formula; space group; system; functional; remark; result
Ca10N4SeS3; No. 1; -; SevenNet-0 (machine-learned potential); -; V/N 21.4 Å3/atom
SnGe5N8; No. 82; -; PBEsol; -; "theoretical widest DOS gap near the Fermi level EF 1.352 eV; theoretical HOMO-LUMO gap 1.352 eV"
Cd2Ba2As3; No. 12; point defect Zn_Cd (site 2 of 2), 1 in 12; HSE06; -; substitutional energy 0.02 eV
Cr5Mn; -; (100) film, about 13 Å thick ({100} on the underlying cubic axes); LDA; doubtful: the run may have ended in a false, metastable or unconverged electronic or spin state; "density of states within about 0.2 eV of the Fermi energy 1.396 states/eV per atom; maximum local spin moment 0.000 Bohr magnetons"
Rh2BaF12; No. 2; 2D slab, 2 layers; r2SCAN; -; maximum local spin moment 1.064 Bohr magnetons
Sn3Ti2S4Se6; No. 8; 2D slab, 1 layer; rVV10; doubtful; VBM depth below vacuum 5.99 eV
Mg2LaPd; Cmcm; -; optB88-vdW; -; density of states within about 0.4 eV of the Fermi energy 0.564 states/eV per atom
Ga2MgCa5; No. 69; neutral point defect V_Mg, 32-atom cell, from the pure elements; r²SCAN+rVV10+SOC; -; defect formation energy 0.49 eV
SrH4N2; No. 70; point defect Sc_Sr, 1 in 4; DD-RSH-CAM; -; theoretical HOMO-LUMO gap 0.000 eV
Ti7ZrN8; No. 65; -; HISS; -; density of states within about 0.4 eV of the Fermi energy 0.323 states/eV per atom
AgTi3S6; No. 148; -; PBEsol; -; V/N 18.5 Å3/atom
Al5P2Sb3; I-4m2; -; r2SCAN; -; V/N 25.6 Å3/atom
Al3Ga2As3Sb2; No. 119; (100) surface plane, 6.2 Å film; PET-MAD-S 1.6 (machine-learned potential); -; specific surface energy 0.71 J/m²
In4ZnCa5; -; (110)-cut slab, about 8 Å thick, with Al for the outermost In; HSE06; -; electron work function 3.41 eV
Pt2SnTiSe8; No. 2; -; r²SCAN+rVV10; -; density of states within about 0.4 eV of the Fermi energy 0.224 states/eV per atom
Al3InAs4; No. 25; -; PBEsol; -; V/N 24.1 Å3/atom
In2AuPd8; No. 12; -; HSE06; doubtful: it includes the strain energy of another functional's geometry; formation energy from the elements -0.47 eV atom⁻¹
RhNi3Si2; Pmc21; -; SevenNet-l3i5 (machine-learned potential); -; lowest optical phonon frequency at Γ (imaginary shown as negative) 103.1 cm^-1
Cu4PdY5; No. 123; -; PET-OMAD-S (machine-learned potential); -; "elastic stiffness constant C44 35.55 GPa; VRH Poisson's ratio 0.308; aggregate compressional wave velocity VP 4.260 km/s; polycrystalline transverse sound velocity 2.244 km/s; Debye temperature ΘD from the average sound velocity 274.2 K"
LiScI4; C2/m; sheet, 2 layers; MS2; -; theoretical band gap 1.95 eV
In2Pt3; No. 194; -; r²SCAN+D3(BJ); -; density of states within about 0.4 eV of the Fermi energy 0.215 states/eV per atom
NiRu; No. 156; -; PBEsol; -; V/N 12.1 Å3/atom
Al3CuNi3; No. 160; -; EAM (force field); "doubtful: it relaxed to a cell whose proportions differ from the given one's by over 8%; without LO-TO splitting"; top zone-centre optical mode 298 cm^-1
MgTi4O8; F-43m; (001) surface, 8.4 Å film; LDA; -; density of states within about 0.2 eV of the Fermi energy 0.461 states/eV per atom